Computed values

r2SCAN50 predicts that ordered Sn₀.₂₅Ge₀.₇₅S₂ (P4̄) (cell parameters taken from SnGe₃Se₈) has a computed minimum direct energy gap of 5.918 eV. PET-OMAD-S (machine-learned potential) predicts that KYIn2I3Cl3 (P1) has a Debye temperature Θ_D from the average sound velocity of 95.15 K. DFT (r2SCAN) predicts that tantalum nickel silicide (TaNi₂Si₂) (I4/mmm) (cell parameters taken from HfNi₂Si₂) has a density of states within about 0.2 eV of the Fermi energy of 0.441 states/eV per atom. PBEsol+SOC predicts that CoNi₂Fe₃ intermetallic (C2/m) (remark: doubtful: the cell and its end members may not have kept one structure) has a mixing enthalpy with respect to P4/mmm NiFe and P4/mmm CoFe of 29.79 meV/atom. DFT-LDA predicts that thallium yttrium telluride (TlYTe₂) (R3m) has a bulk modulus K of 40 GPa. DFT-LDA predicts that NaBC (P63/mmc) has a computed minimum direct energy gap of 0.607 eV. DFT (r2SCAN) gives strontium zinc palladium germanide (SrZnPdGe₂) (I4̄m2) a formation energy from the elements of -0.60 eV per atom. DFT (r2SCAN) predicts that Ge2BiSbS5 (Cm) (on the lattice of Ge2BiSbSe5) has a lowest Γ-point phonon frequency excluding acoustic modes (imaginary reported as negative) of -124.0 1/cm.